Simulation summary

Task: estimate the r²SCAN result for Ca2BiCrO6 (space group Cmc21, No. 36) (bands: r2scan).
Answer: frontier d-band width W 0.19 eV, maximum hopping amplitude t_max of the frontier d bands 0.026 eV and spread in frontier d-orbital energies εd 0.05 eV